r2SCAN+D3(BJ) predicts that the beta-platinum dioxide(100) surface (Pnnm) (11.2 Å thick layer) has a surface energy of 2.22 J/m2. r²SCAN gives the Cu₈Sn(001) surface (I4/mmm) (7.4 Å thick layer) a surface energy of 1.38 J/m2. PET-OMAD-S (machine-learned potential) predicts that the Sc₃RhIn₃Sn₂(101̄0) surface (P6̄2m) (12.7 Å thick layer) has a surface energy of 0.87 J/m2. PBEsol gives the ScAuSn(101̄0) surface (P6₃mc) (3.9 Å thick layer) a surface energy of 1.44 J/m2. HISS+SOC gives the BaHfAu₂Ga₂(112̄0) surface (P6̄m2) (6.7 Å thick layer) (remark: doubtful: it includes the strain energy of another functional's geometry) a surface energy of 1.29 J/m2. r2SCAN+D3(BJ)-ATM gives the Rb₂PdSSe(100) surface (Cmc2₁) (7.4 Å thick layer) a surface energy of 0.74 J/m2. MACE-MPA-0 (machine-learned potential) predicts that the (11-20) surface of ScAuIn (P-6m2) (11.6 Å film) has a surface energy of 1.00 J/m2. WC gives the Ba₂CrO₃F(100) surface (P4/nmm) (9.8 Å thick layer) (remark: doubtful: it includes the strain energy of another functional's geometry) a surface energy of 0.98 J/m2.